Simulation summary

Calculations on an O atom (in C6H5CoO; bonded to C, and to 2 Mo of the surface) of the adsorbed product of the step CoCp(CO)2 → Co(C5H5)(CO)* + CO* on clean Mo(110) (surface concentration Γ = 0.89 nm⁻²) with r2SCAN on r2SCAN+rVV10 geometries (remark: the product may have lower forms) yield a Bader charge of O (ground state) of -1.15 e, a Bader charge of O (with the core hole, counting its charge) of -0.76 e and an adsorbate's gain of Bader electrons with the core hole (which overstates the charge transfer) of 0.82.
With r²SCAN, we obtain for P on Si's site in Si2N2O [Cmc21] (charge -1) a Bader charge of O (one atom 1.5 Å from the defect's centre) of -1.59 e, a Bader charge of N (mean over 2 atoms 1.6 Å from the defect's centre) of -2.20 e, a Bader charge of N (one atom 2.4 Å from the defect's centre) of -2.21 e, a Bader charge of Si (mean over 2 atoms 2.8 Å from the defect's centre) of 3.12 e, a Bader charge of Si (mean over 3 atoms 3.0 Å from the defect's centre) of 3.12 e and a Bader charge of N (one atom 3.0 Å from the defect's centre) of -2.29 e.
Calculations on an O atom (bonded to 1 W at 2.00 Å and 3 Zr at 2.12 to 2.44 Å; 1.9 Å into the orthorhombic Hf0.5Zr0.5O2 from the electrode's outer plane that the polarization points away from) in a stack of W(001)/orthorhombic Hf0.5Zr0.5O2/W(001) stack with r²SCAN (remark: one small model of the interface) yield a Bader charge of O (ground state) of -1.35 e and a gain of electrons on the atom with a core hole (in the bands within about 1 eV of the Fermi level) of -0.01.
With r2SCAN on r2SCAN+rVV10 geometries, we obtain for a surface O atom (bonded to Hf, and to Hf of the adsorbate; accepting an H bond from O; level with the adsorbate-free surface's top heavy atom) beside the adsorbed product of the step O-H* + Hf(OMe)4 → O-Hf(OMe)3* + MeOH on (-111)-oriented monoclinic HfO2 after surface hydroxylation (2.3 × 10¹⁴ terminal and 2.3 × 10¹⁴ bridging OH groups/cm²) (surface concentration Γ = 0.76 nm⁻²) (remark: the product may have lower forms) a Bader charge of O (ground state) of -1.25 e and a Bader charge of O (with the core hole, counting its charge) of -0.74 e.
With r2SCAN on r2SCAN+rVV10 geometries, we obtain for an O atom (bonded to C) of intact adsorbed CO on bare AlN(10-10) (coverage 1.08 per nm²) (remark: less sure, as electrons probably drifted into a level that the hole pulls down) a Bader charge of O (with the core hole, counting its charge) of -0.65 e and an adsorbate's gain of Bader electrons with the core hole (which overstates the charge transfer) of 0.68.
With r2SCAN on r2SCAN+rVV10 geometries, we obtain for an O atom (in CO2; bonded to C) of reacted CO2 (inserted into a surface Si-Si bond) on Si(100)-(2×1) with the dangling bond of every dimer atom saturated by one H (surface concentration Γ = 0.85 nm⁻²) (remark: other products may be lower) a Bader charge of O (ground state) of -1.14 e.
Calculations on an O atom (in OH; bonded to H, and to Si of the surface; accepting an H bond from O, donating an H bond to O) of reacted H2O (split into OH (on Si) and H (on O)) on dried amorphous SiO2, with strained, exposed Si and 1.4 free OH per nm² (coverage 0.69 per nm²) with r2SCAN on r2SCAN+rVV10 geometries (remark: one small patch, and a learned potential made the glass; the surface is metastable, as it has a lower form; other products may be lower) yield a Bader charge of O (ground state) of -1.45 e, a Bader charge of O (with the core hole, counting its charge) of -0.99 e and an adsorbate's gain of Bader electrons with the core hole (which overstates the charge transfer) of 0.21.
With r²SCAN, we obtain for a Ta dopant on a Ge site in rutile GeO2 [No. 136] (in the q = +1 charge state) a Bader charge of O (mean over 6 atoms 2.0 Å from the defect's centre) of -1.26 e, a Bader charge of Ge (mean over 2 atoms 2.9 Å from the defect's centre) of 2.59 e, a Bader charge of O (mean over 4 atoms 3.3 Å from the defect's centre) of -1.29 e and a Bader charge of O (mean over 3 atoms 3.4 Å from the defect's centre) of -1.29 e.
Calculations on a surface O atom (bonded to H and Al, and to Si of the adsorbate; donating an H bond to O; 0.3 Å above the adsorbate-free surface's top heavy atom) beside intact adsorbed SiCl2 on hydroxylated (0001) surface of α-Al2O3 with a bridging OH density of 15.3 nm⁻² (surface concentration Γ = 0.73 nm⁻²) with r2SCAN on r2SCAN+rVV10 geometries yield a Bader charge of O (ground state) of -1.58 e and a Bader charge of O (with the core hole, counting its charge) of -0.98 e.
With r2SCAN on r2SCAN+rVV10 geometries, we obtain for a surface O atom (bonded to 2 Ga, and to In of the adsorbate; 0.3 Å below the adsorbate-free surface's top heavy atom) beside intact adsorbed (3-dimethylaminopropyl)dimethylindium on clean surface of InGaZnO4 in the amorphous phase (surface concentration Γ = 0.86 nm⁻²) (remark: one small patch, and a learned potential made the glass; partly dissociated, with a bond stretched by over 18%; at best metastable, as a reacted form is lower) a Bader charge of O (ground state) of -1.28 e and a Bader charge of O (with the core hole, counting its charge) of -0.79 e.
Calculations on a surface O atom (bonded to H and 3 Zn; level with the surface's top heavy atom; one of 6 alike) of hydroxylated (0001) slab of wurtzite ZnO (bridging OH: 5.6 nm⁻²) with r2SCAN on r2SCAN+rVV10 geometries (remark: the slab has an unscreened polarization field) yield a Bader charge of O (ground state) of -1.30 e and a Bader charge of O (with the core hole, counting its charge) of -0.84 e.
Calculations on a vacancy of O next to interstitial H in monoclinic ZrO2 [P21/c] (charge -1, on the O site with 4 Zr at 2.15 to 2.27 Å, atom: O with 4 Zr at 2.12 to 2.29 Å, 2.3 Å from the defect) with r²SCAN yield a Bader charge of O (ground state) of -1.36 e and a change in the Bader charge of O (from the perfect crystal) of 0.00 e.
Calculations on an O atom (bonded to H and C; O-C 1.42 Å) of gaseous ethylene glycol (isolated molecule) with r2SCAN on r2SCAN+rVV10 geometries yield a Bader charge of O (ground state) of -1.18 e and a Bader charge of O (with the core hole, counting its charge) of -0.70 e.
Calculations on an O atom (bonded to 2 Si of the surface) of reacted RuO4 (split into O3Ru (on Ni and Si) and O (on Si)) on bare NiSi(010), in the setting Pnma, whose b is the shortest axis (coverage 0.89 per nm²) with r2SCAN on r2SCAN+rVV10 geometries (remark: the thin slab distorts; the surface is metastable, as it has a lower form; other products may be lower) yield a Bader charge of O (ground state) of -1.62 e, a Bader charge of O (with the core hole, counting its charge) of -0.99 e and an adsorbate's gain of Bader electrons with the core hole (which overstates the charge transfer) of 0.44.
With r2SCAN on r2SCAN+rVV10 geometries, we obtain for an O atom (in C5H9O2; bonded to C, and to Ti of the surface; one of 2 alike) of reacted tBuCOOH (split into C5H9O2 (on Ti) and H (on Ti)) on clean TiN(100) slab (surface concentration Γ = 0.86 nm⁻²) (remark: other products may be lower) a Bader charge of O (ground state) of -1.25 e, a Bader charge of O (with the core hole, counting its charge) of -0.76 e and an adsorbate's gain of Bader electrons with the core hole (which overstates the charge transfer) of 0.53.
With r²SCAN, we obtain for O_As at the (111) intrinsic stacking fault in AlAs [No. 216] (in the q = +1 charge state) a Bader charge of O (on the site nearest the fault plane) of -1.78 e, a distance from O to its nearest atom (on the site nearest the fault plane) of 1.929 Å, a Bader charge of O (far from the fault) of -1.78 e and a distance from O to its nearest atom (far from the fault) of 1.933 Å.
Calculations on one O atom captured by the Si monovacancy in CoSi [No. 198] (O coordinated by 1 Si and 3 Co) with r²SCAN yield a Bader charge of O of -1.30 e and a Bader volume of O of 9.3 Å³.
With r²SCAN, we obtain for a Pd dopant on a Sn site in rutile SnO2 [No. 136] (charge 0, atom: O with 1 Pd at 2.02 Å and 2 Sn at 2.07 Å, 2.0 Å from the defect) a Bader charge of O (ground state) of -1.11 e and a change in the Bader charge of O (from the perfect crystal) of 0.18 e.
Calculations on an As dopant on an In site in bixbyite In2O3 [No. 206] (charge state +2, at the In site with 6 O neighbors at 2.18 Å) with r²SCAN yield a Bader charge of O (mean over 6 atoms 1.9 Å from the defect's centre) of -1.23 e, a Bader charge of In (mean over 6 atoms 3.3 Å from the defect's centre) of 1.92 e and a Bader charge of In (mean over 3 atoms 3.8 Å from the defect's centre) of 1.93 e.
With r2SCAN on r2SCAN+rVV10 geometries, we obtain for an O atom (bonded to C) of intact adsorbed COS on Ir(111)-(2×2) with 0.25 ML of O in fcc sites (surface concentration Γ = 0.98 nm⁻²) (remark: at best metastable, as a reacted form is lower) a Bader charge of O (ground state) of -1.10 e, a Bader charge of O (with the core hole, counting its charge) of -0.72 e and an adsorbate's gain of Bader electrons with the core hole (which overstates the charge transfer) of 0.79.
With r²SCAN, we obtain for a vacant La site in rhombohedral LaAlO3 (charge -3, atom: O with 2 Al at 1.86 to 1.87 Å and 3 La at 2.59 to 2.66 Å, 2.7 Å from the defect) a Bader charge of O (ground state) of -1.56 e and a change in the Bader charge of O (from the perfect crystal) of -0.01 e.
Calculations on an O atom (in C5MoO5; bonded to C, and to 2 W of the surface) of the adsorbed product of the step Mo(CO)6 → Mo(CO)5* + CO* on clean W(110) (surface concentration Γ = 0.88 nm⁻²) with r2SCAN on r2SCAN+rVV10 geometries (remark: the product may have lower forms) yield a Bader charge of O (ground state) of -1.12 e, a Bader charge of O (with the core hole, counting its charge) of -0.74 e and an adsorbate's gain of Bader electrons with the core hole (which overstates the charge transfer) of 0.79.